Simulation summary

| Compound | Space group | System | Theory | Result |
|---|---|---|---|---|
| Zn$_{3}$S$_{2}$Se | #8 | uniaxial strain ∥ [100]: -2.4% | Stillinger-Weber (force field) | strain energy 3.483 meV/atom; uniaxial stress (tension positive) -2.185 GPa |
| Ca4ZrCr3O12 | Cmmm | - | PBE+U | formation energy -2.79 eV per atom |
| PbGeSiO$_{6}$ | #3 | - | HSE06@PBE | theoretical energy band gap 3.31 eV |
| trigonal ordered ReS₁.₅Se₀.₅ | #156 | keeping the W₂S₃Se lattice | GGA-PBE | net spin moment 0.07 Bohr magnetons per atom |